{"compound": "ReWS3Te", "space_group": "No. 11", "method": "LDA", "theoretical band gap [eV]": 0.00}